First-principles data

1. α-Al₂O₃ (0001) (hydroxylated, bridging OH: 15.3 nm⁻²), Cl atom (in Cl3Hf; bonded to Hf; accepting an H bond from O; Cl-Hf 2.44 Å) of the adsorbed product of the step O-H* + HfCl4 → O-HfCl3* + HCl, coverage 0.73 per nm²: r2SCAN+rVV10 (remark: the product may have lower forms) H···A hydrogen-bond length (accepted from O) 2.32 Å, height h above the top non-H atom of the adsorbate-free slab 2.7 Å
2. NH-terminated TiN(111) (1 ML of NH on the sites of the next N layer), Cl atom (in Cl3Ti; bonded to Ti; accepting an H bond from N; Cl-Ti 2.31 Å; one of 2 alike) of the adsorbed product of the step N-H* + TiCl4 → N-TiCl3* + HCl, coverage 1.08 per nm²: r2SCAN+rVV10 (remark: an idealized termination; the product may have lower forms) H···A hydrogen-bond length (accepted from N) 2.18 Å, height h above the top non-H atom of the adsorbate-free slab 2.7 Å